Compound  Symmetry  Theory  Density of states within about 0.2 eV of the Fermi level [states/eV per atom]
cubic CuAg7  Fm-3m  DFT-r2SCAN  0.264